{"compound": "YTaO4", "space_group": "P-4m2, tetragonal", "method": "DFT-PBE", "harmonic mean of the directional hole effective masses [m₀]": 1.410}
{"compound": "W2Mo2Se5Te3", "space_group": "P3m1, trigonal", "method": "DFT (LDA)", "remark": "doubtful: the gap is so narrow that the bands may be inverted", "harmonic mean of the directional hole effective masses [m₀]": 1.221}